Computed values

Q: What does r²SCAN+rVV10 give for one V atom on free-standing monolayer 1T-HfSe2 with one Se vacancy in the upper face (remark: this method missed its lab check; may not be converged)?
A: The energy relative to the free atom (at the transition state for passing through) is -1.40 eV, the energy relative to bulk V (at the transition state for passing through) is 3.51 eV and the energy relative to an adatom on the pristine sheet (at the transition state for passing through) is 1.61 eV.

Q: What does rev-vdW-DF2 on r²SCAN+rVV10 geometries give for one Br atom on free-standing graphene with an O-substituted divacancy (4 rim atoms replaced) (remark: r2SCAN+rVV10 missed the one such barrier measured; bonds of the sheet break open; partly strain, at r2SCAN+rVV10's lattice constant)?
A: The energy relative to the free atom (at the transition state for passing through) is 1.75 eV, the energy relative to ½ Br2 (at the transition state for passing through) is 2.99 eV and the energy relative to an adatom on the pristine sheet (at the transition state for passing through) is 2.62 eV.

Q: What does RPBE on r²SCAN+rVV10 geometries give for single Sc atom on freestanding 1T-PtSe2 monolayer with two Se vacancies at nearest sites on opposite faces (remark: the same calculation in r2SCAN+rVV10 missed its lab check; may not be converged)?
A: The energy relative to the free atom (at the transition state for passing through) is -5.12 eV and the energy relative to an adatom on the pristine sheet (at the transition state for passing through) is -1.57 eV.

Q: What does rev-vdW-DF2 on r²SCAN+rVV10 geometries give for an isolated S atom on free-standing 1L h-BN with a hexagonal six-atom pore whose 6 rim atoms are each bonded to one H (remark: r2SCAN+rVV10 missed the one such barrier measured; bonds of the sheet break open; partly strain, at r2SCAN+rVV10's lattice constant)?
A: The energy relative to the free atom (at the transition state for passing through) is 0.59 eV and the energy relative to an adatom on the pristine sheet (at the transition state for passing through) is 1.57 eV.

Task: estimate the RPBE on r²SCAN+rVV10 geometries result for Cd/GaS monolayer with one upper-face S monovacancy (one Cd atom, no substrate) (remark: the same calculation in r2SCAN+rVV10 missed its lab check).
Answer: energy relative to the free atom (at the transition state for passing through) 2.36 eV and energy relative to an adatom on the pristine sheet (at the transition state for passing through) 2.22 eV

Task: estimate the rev-vdW-DF2 on r²SCAN+rVV10 geometries result for single Nb atom on freestanding 1H-MoTe2 monolayer with one Te vacancy in the top Te layer (remark: the same calculation in r2SCAN+rVV10 missed its lab check; the top is a crossing of two electronic states).
Answer: energy relative to the free atom (at the transition state for passing through) -2.09 eV and energy relative to an adatom on the pristine sheet (at the transition state for passing through) 0.31 eV

Q: What does r²SCAN+rVV10 give for one C atom on isolated single-layer h-BN with a tetravacancy (N + 3 nearest neighbours) whose 6 rim atoms are O-substituted (remark: not checked against measurements; the atom pulls one of the sheet's from its place; roughly relaxed, and needn't be a minimum or a saddle)?
A: The energy relative to the free atom (held at the neck of the widest channel) is 0.16 eV.

Task: estimate the rev-vdW-DF2 on r²SCAN+rVV10 geometries result for one V adatom on free-standing monolayer 1T-PtSe2 with one Pt vacancy (remark: the same calculation in r2SCAN+rVV10 missed its lab check; the top is a crossing of two electronic states).
Answer: energy relative to the free atom (at the transition state for passing through) -3.03 eV and energy relative to an adatom on the pristine sheet (at the transition state for passing through) 0.05 eV